DFT results

When scandium gallium nitride (Sc<sub>3</sub>Ga<sub>2</sub>N<sub>5</sub>) [C2/m] is calculated with PBE, the mean clamped-ion dielectric constant is 9.711.
We ran r2SCAN on a neutral bismuth antisite on the sodium site in sodium silver bismuth sulfide (Na<sub>2</sub>AgBi<sub>3</sub>S<sub>6</sub>) [P-1] (24-atom cell, chemical potentials of the pure elements) (remark: doubtful: it includes the strain energy of another functional's geometry) and found that its E<sub>f</sub> is 3.64 eV.
When double perovskite Sr2LiReO6 [Fm-3m] is calculated with PBE, the ω<sub>max</sub>(Γ) of the simulation cell is 811.3 cm^-1.
We ran PBEsol+U on the (110) surface of NbFeSb [F-43m] (8.4 Å film) (remark: doubtful) and found that its work function φ is 4.25 eV.